Calculated properties

| formula | space group | system | method | density of states within about 0.2 eV of the Fermi level [states/eV per atom] | energy relative to the unstrained cell [meV/atom] | mean in-plane stress, positive in tension [GPa] |
|---|---|---|---|---|---|---|
| Cu3Ir2Pt | P-6m2 | under biaxial strain of +0.75% in the (0001) plane | r2SCAN | 1.071 | 2.382 | 3.523 |